1. LiNbO3-type MgTiO3 [R3c], Mo substituting for Ti, 1 in 8: PBEsol+SOC net magnetic moment of the simulation cell (spin only) 1.993 μ_B, largest single-site spin moment (m$_{max}$) 1.420 μ_B, largest single-atom μ$_{orb}$ (magnitude) 0.128 μ_B
2. BaMgAsH [P4/nmm]: BEEF-vdW single-crystal elastic constant C13 22.30 GPa, single-crystal elastic constant C33 41.61 GPa, single-crystal elastic constant C44 25.90 GPa, VRH Poisson's ratio 0.215, v$_{L}$ (polycrystal) 4.029 km/s, transverse acoustic velocity v$_{T}$ in polycrystalline form 2.428 km/s
3. ordered Hg$_{0.5}$Zn$_{0.5}$C$_{2}$N$_{2}$Se$_{2}$ [P1], neutral Se self-interstitial, 28-atom host supercell: hybrid DFT (HSE06) computed maximum bandgap in the neighbourhood of the Fermi energy 3.027 eV, computed energy separation between the highest filled and lowest empty states 3.027 eV
4. Cs$_{2}$TlVSe$_{4}$(100) surface [I-42m], 12.7 Å slab: DFT (LDA) valence band maximum below the vacuum level 5.24 eV
5. CaZnAsH [R-3m]: DFT-PBEsol hole effective mass (harmonic mean over directions) 0.258 m₀, VRH shear modulus G 43.85 GPa, isotropic Young's modulus in the Voigt–Reuss–Hill (VRH) scheme 105.5 GPa, single-crystal elastic constant C11 129.9 GPa, single-crystal elastic constant C12 36.22 GPa
6. Fe$_{7}$Co$_{5}$Pd$_{2}$ [P4/mmm], Ir dopant on a Co site (13-fold site), with 20% iridium: DFT (LDA) electronic DOS in a window of about ±0.4 eV centered on the Fermi energy 1.117 states/eV per atom, near-E$_{F}$ spin polarization -40.16 %, net magnetic moment of the simulation cell (spin only) 25.43 μ_B, largest single-site spin moment (m$_{max}$) 2.689 μ_B
7. PtNi$_{3}$Si$_{4}$(010) surface [P2$_{1}$/m], 3.4 Å slab: DFT (r2SCAN) γ$_{surf}$ 1.54 J/m2
8. PtAu3 [P-6m2], Co substituting for Pt, 1 in 9: DFT (r2SCAN) (remark: doubtful) electronic DOS in a window of about ±0.4 eV centered on the Fermi energy 0.427 states/eV per atom
9. In$_{5}$Sn$_{3}$ [P4/mmm], neutral In vacancy (site 2 of 3), 32-atom host supercell: DFT-PBEsol (remark: doubtful) electronic DOS in a window of about ±0.4 eV centered on the Fermi energy 0.473 states/eV per atom
10. MgZrAu$_{6}$ [C2/m], Ti dopant on a Zr site, 1 out of 4: r²SCAN+SOC electronic DOS in a window of about ±0.4 eV centered on the Fermi energy 0.372 states/eV per atom
11. HfTaW2Si2 [Fmm2], Ti substituting for W, 12.5% Ti: DFT (r2SCAN) length of lattice vector a 5.053 Å, b-axis length 8.743 Å, cell length c 8.521 Å, mean dopant–neighbour distance over the 15 closest atoms 3.001 Å, change in average atomic volume 0.475 %
12. MgScPtCu [F-43m], Pd dopant on a Pt site, 1 out of 8: GAM substitutional energy 0.44 eV
13. Hf$_{2}$ZrIrAu$_{2}$Al$_{3}$ [Amm2], neutral Hf antisite on the Al site (site 2 of 2), supercell size: 36 atoms, reference: pure elements: r²SCAN+SOC (remark: doubtful: it includes the strain energy of another functional's geometry) energy of formation 1.19 eV
14. ordered Ga$_{0.75}$Al$_{0.25}$P$_{0.25}$Sb$_{0.75}$(11-20) surface [P3m1], 6.3 Å slab: SevenNet-l3i5 (machine-learned potential) γ$_{surf}$ 0.42 J/m2
15. La4YSn3 [I4/mcm], (101) surface, 8.3 Å film: DFT (r2SCAN) mean nearest-neighbor separation 3.197 Å, film thickness (nucleus to nucleus) 6.783 Å, min. internuclear distance 3.054 Å
16. Zr$_{2}$VSe$_{6}$, Sb dopant on a Se site in a sheet, 1 out of 24: EV93 (remark: doubtful) work function 4.96 eV